DFT results

Task: estimate the GGA-PBEsol result for Mn2SiGe3 (Amm2) (remark: not the ground state).
Answer: density 7.615 g/cm³, mean distance to the nearest neighbour 2.494 Å, lattice constant a 4.487 Å, lattice constant b 4.489 Å, lattice constant c 7.705 Å and mean distance from Si to its 10 nearest neighbours 2.582 Å

Q: What does GGA-PBEsol give for the neutral point defect Nᵢ in Ba-Sr-Pd compound Ba₂Sr₂Pd (P4/mmm) (30-atom cell)?
A: The density of states within about 0.4 eV of the Fermi level is 0.789 states/eV per atom.